DFT results

WNb3Si3Ge (#6)
functional: BEEF-vdW
density of states within about 0.2 eV of the Fermi level: 0.486 states/eV per atom

CaCu3B (#187)
functional: HSE
density of states within about 0.2 eV of the Fermi level: 0.253 states/eV per atom

LaIr (#63)
functional: vdW-DF
density of states within about 0.2 eV of the Fermi level: 0.261 states/eV per atom
mean Fermi velocity: 2.631 10⁵ m/s

moncheite (PtTe2), under +2.25% shear between [1-100] and [11-20]
functional: vdW-DF3-opt2
density of states within about 0.2 eV of the Fermi level: 0.427 states/eV per atom
mean Fermi velocity: 5.566 10⁵ m/s
energy relative to the unstrained cell: 2.047 meV/atom
shear stress: 1.148 GPa

SrMgZn2Ge2 (#164), biaxially strained by -0.8% in the (0001) plane
functional: r²SCAN+rVV10
density of states within about 0.2 eV of the Fermi level: 0.115 states/eV per atom
energy relative to the unstrained cell: 1.415 meV/atom
mean in-plane stress, positive in tension: -1.386 GPa

Ti2Ag2Cu2InAl (#115)
functional: r²SCAN
density of states within about 0.2 eV of the Fermi level: 0.485 states/eV per atom

ScZn4Al (#216)
functional: HSE
density of states within about 0.2 eV of the Fermi level: 0.335 states/eV per atom

CuAsS (#164), biaxially strained by -2.4% in the (10-10) plane
functional: GGA-PBEsol
density of states within about 0.2 eV of the Fermi level: 0.250 states/eV per atom
energy relative to the unstrained cell: 7.489 meV/atom
mean in-plane stress, positive in tension: -2.937 GPa

TaZrMo2P4 (#25)
functional: LDA
density of states within about 0.2 eV of the Fermi level: 0.350 states/eV per atom

Au2PdSn (#160)
functional: GGA-PBEsol
density of states within about 0.2 eV of the Fermi level: 0.412 states/eV per atom
mean Fermi velocity: 8.154 10⁵ m/s
elastic constant C11: 129.4 GPa
elastic constant C12: 132.3 GPa
elastic constant C13: 93.67 GPa
elastic constant C33: 134.4 GPa

FeIrRhGe (#216)
functional: GGA-PBEsol
density of states within about 0.2 eV of the Fermi level: 1.318 states/eV per atom
mean Fermi velocity: 1.828 10⁵ m/s
spin polarisation near the Fermi level: -71.55 %
largest spin moment on one atom: 2.950 μB

Ti2NiAu (#99)
functional: revTPSS
density of states within about 0.2 eV of the Fermi level: 0.753 states/eV per atom
mean Fermi velocity: 2.878 10⁵ m/s